DFT results

Q: What does DFT-PBEsol give for neutral Ni_Zn in tetragonal Ti₂Ni₉Zn [P4/mmm] (48-atom cell)?
A: The spin polarisation in the vicinity of the Fermi level is -21.97 %.

Q: What does DFT-PBEsol give for tetragonal Hf₈Co₄CuRh₃ [I4/mmm]?
A: The spin polarisation in the vicinity of the Fermi level is -2.48 %, the highest spin moment of any atom is 0.498 Bohr magnetons and the E_mix (ref. Hf₂CoRh and Hf₂CoCu, both P4/mmm) is 0.746 meV per atom.

Task: estimate the r²SCAN+rVV10 result for orthorhombic MnPt₂Zn₈(010) surface [Immm] (10.5 Å film) (remark: not the ground state; doubtful).
Answer: spin polarisation in the vicinity of the Fermi level -3.22 %

Q: What does vdW-DF2 give for cubic ordered TiMn₄Al₀.₂₅Ga₀.₇₅ [P4̄3m]?
A: The spin polarisation in the vicinity of the Fermi level is 1.44 % and the highest spin moment of any atom is 0.049 Bohr magnetons.